AuEr2(112) surface in No. 62; DFT-r2SCAN; γ_surf: 1.27 J m-2
P2SrZr(10-14) surface in No. 166; the study of adsorption in HSE06 (starting from r2SCAN's structures); E_ads of CO (HSE06): -0.63 eV
Sr12FeW8O36 in P-1, no spin; DFT-r2SCAN; average volume per atom: 12.9 A^3/atom
AlCFe3 in No. 166; DFT-r2SCAN; largest atom-resolved magnetic moment: 2.13 μB; saturation magnetization: 0.00 T; magnitude of the spin polarisation of the Fermi-level density of states: 0.00 %; energy change from FM to the most stable non-FM ordering: -84 meV per magnetic atom
MAX-phase CGaMo2; DFT-r2SCAN; formation enthalpy: -0.13 eV/atom
ZrTaC2 in R-3m; DFT-r2SCAN; E_surf for the lowest-energy termination of the most easily formed face: 1.70 J m-2; Φ (lowest-energy face, lowest-energy termination): 3.38 eV
Cu2S4TaTl in No. 40; r2SCAN, without spin-orbit coupling, over all directions; CBM effective mass: 1.29 m₀
BaLu2O4 in No. 62; r2SCAN+rVV10; bulk modulus: 139 GPa
O6ThTi2 in No. 12; DFT-HSE06; calculated minimum direct band gap: 4.99 eV; calculated SOC-corrected band gap: 4.65 eV; D_calc: 6.11 g/cm³; ΔE vs. competing phases: -2 meV/atom; vs lab value: density = 6 g/cm³ (β, brannerite, single crystal, directly measured)
Co4Fe7Ga in No. 123; DFT-r2SCAN; shear modulus μ: 101 GPa; Young's modulus of elasticity: 257 GPa
chalcopyrite GaLiTe2; G0W0@r2SCAN (with r2SCAN's spin-orbit coupling added); calculated lowest direct energy gap at the G0W0 level including spin–orbit interaction: 2.74 eV; calculated G₀W₀+SOC gap difference E_g(direct) − E_g(fundamental): 0.04 eV
Bi5Ir2O12 in No. 12, neutral oxygen-site vacancy; r2SCAN+rVV10; vacancy-induced change in total magnetic moment: 0.42 μB
OV in No. 59; r2SCAN+U; D_calc: 5.55 g/cm³; ΔE vs. competing phases: -2 meV/atom; vs lab value: OV (rock-salt, Fm-3m): density = 5.758 g/cm³ (287 K)
CaIrSn in No. 62; DFT-r2SCAN; D_calc: 8.94 g/cm³; ΔE vs. competing phases: 1 meV/atom; cohesive energy of the solid: 4.78 eV/atom; D(E_F): 0.52 per eV per atom
Ba8Nb7NiO28 in No. 8; DFT-r2SCAN; D_calc: 4.21 g/cm³; ΔE vs. competing phases: 157 meV/atom; cohesive energy of the solid: 6.16 eV/atom
Sb2AsSe2 in C2/m; DFT-r2SCAN; net magnetic moment μ: 0.00 Bohr magnetons per atom